Calculated properties

ZrGeTe4 (space group Cmc21, orthorhombic), holes in the valence band
functional: r2SCAN with spin–orbit coupling
remark: The undoped crystal's own electrons and holes change the coefficient by 10 μV/K or more up to 10¹⁹ per cm³ at 600 K and up to 10¹⁹ at 900 K, and the second set's often at heavier doping and lower temperature too. Those values, of which some even have their sign reversed, hang on the gap, and on giving electrons and holes the same relaxation time. r2SCAN usually makes a gap too narrow. HSE06 gives these bands a gap of 0.62 eV
largest ratio of power factor to scattering time at 300 K with a thermopower of at least 100 μV/K in magnitude: 2.5 ×10¹⁰ W/(m K² s)